With DFT-r2SCAN, we obtain for the Al-terminated θ-CuAl₂(110)/Al₂-terminated θ-CuAl₂(110) interface with 11.5 × 10¹⁴ Cl atoms/cm² (stacking from bottom to top, close-packed rows parallel) (remark: an idealized interface; a lower structure may exist) a shortest Cl–Al interatomic distance of 2.12 Å and a shortest Cl–Cu interatomic distance of 3.57 Å.